Computed values

compound & symmetry & case & theory & remark & result \\
\hline
PbAl$_2$ZrO$_6$ & P$\bar{3}$m1, No. 164 & - & PBE & - & hole effective mass m$_h$* harmonically averaged over directions 1.493 m_e \\
GaPSe$_4$ & I$\bar{4}$, No. 82 & -1.2% equibiaxial strain in (001) & RPBE & doubtful & hole effective mass m$_h$* harmonically averaged over directions 0.954 m_e \\
LiMnRhO4 & Imma & +1% uniaxial strain along [100] & PBEsol & - & hole effective mass m$_h$* harmonically averaged over directions 1.510 m_e; highest spin magnetic moment among all atomic sites 2.456 μ_B; strain energy 0.602 meV per atom; σ (uniaxial, tension positive) 1.999 GPa \\
Hf$_4$SO$_7$ & P1, No. 1 & -2% uniaxial strain parallel to [010] & PBE & doubtful & hole effective mass m$_h$* harmonically averaged over directions 1.892 m_e \\
Mg$_2$SnSiAs$_4$ & I$\bar{4}$, No. 82 & - & PBEsol & - & hole effective mass m$_h$* harmonically averaged over directions 0.219 m_e \\
AlTiTaO$_6$ & P4$_2$nm, No. 102 & - & LAK & - & hole effective mass m$_h$* harmonically averaged over directions 1.944 m_e \\
MgIn$_2$TiS$_6$ & R3, No. 146 & - & AM05 & - & hole effective mass m$_h$* harmonically averaged over directions 1.851 m_e \\
Rb$_2$Ni$_3$S$_4$ & Fmmm, No. 69 & - & LAK & doubtful & hole effective mass m$_h$* harmonically averaged over directions 1.865 m_e \\
Mo$_4$Se$_7$S & - & 2D sheet, biaxially strained in plane by +1% & PW91 & - & hole effective mass m$_h$* harmonically averaged over directions 0.630 m_e \\
SnSiSe$_4$ & C2, No. 5 & -1.5% equibiaxial strain in (010) & PBEsol & - & hole effective mass m$_h$* harmonically averaged over directions 0.830 m_e; strain energy 0.969 meV per atom; mean in-plane normal stress in the tension-positive convention -0.315 GPa \\
Ga2Al5As7 & C2 & - & PBEsol & - & hole effective mass m$_h$* harmonically averaged over directions 0.190 m_e \\
GeSn$_2$ZnO$_4$ & Imm2, No. 44 & under 3 GPa pressure & LDA & - & hole effective mass m$_h$* harmonically averaged over directions 0.781 m_e \\
CaZn$_2$P$_2$ & P$\bar{3}$m1, No. 164 & -2% equibiaxial strain in (0001) & LDA & - & hole effective mass m$_h$* harmonically averaged over directions 0.207 m_e; strain energy 9.222 meV per atom; mean in-plane normal stress in the tension-positive convention -4.270 GPa \\
Sc$_4$InN$_5$ & C2/m, No. 12 & - & r2SCAN+rVV10 & - & hole effective mass m$_h$* harmonically averaged over directions 0.545 m_e \\
Sn$_2$PtS$_5$Se & Cm, No. 8 & +2% equibiaxial strain in (100) & PBE+D3(BJ) & - & hole effective mass m$_h$* harmonically averaged over directions 0.509 m_e; strain energy 4.599 meV per atom; mean in-plane normal stress in the tension-positive convention 1.725 GPa \\
PI$_3$ & R$\bar{3}$, No. 148 & under 8 GPa pressure & GLLB-SC & - & hole effective mass m$_h$* harmonically averaged over directions 0.454 m_e \\
TiSiC$_2$ & P3m1, No. 156 & - & RPBE & doubtful & hole effective mass m$_h$* harmonically averaged over directions 3.649 m_e \\
Ge$_3$SiO$_8$ & P2/m, No. 10 & +2.4% equibiaxial strain in (010) & rSCAN & - & hole effective mass m$_h$* harmonically averaged over directions 1.365 m_e \\
La$_2$SO$_6$ & C2/c, No. 15 & (010) plane strained biaxially by +1.6%, remaining dimensions unchanged & PBE & doubtful & hole effective mass m$_h$* harmonically averaged over directions 3.106 m_e \\
CdI2-type HfS$_2$ & - & - & LDA (VWN) & - & hole effective mass m$_h$* harmonically averaged over directions 0.720 m_e \\
Sr$_2$NiMoO$_6$ & I4/m, No. 87 & +3% uniaxial strain parallel to [100] & PBEsol & doubtful & hole effective mass m$_h$* harmonically averaged over directions 0.681 m_e \\
ZnSiN$_2$ & R3m, No. 160 & - & r2SCAN & - & hole effective mass m$_h$* harmonically averaged over directions 0.684 m_e \\
LiAgS$_2$ & Pnnm, No. 58 & - & optB88-vdW & doubtful & hole effective mass m$_h$* harmonically averaged over directions 2.577 m_e \\
Sr$_2$SnTiO$_6$ & Pmm2, No. 25 & - & rSCAN & doubtful & hole effective mass m$_h$* harmonically averaged over directions 1.144 m_e \\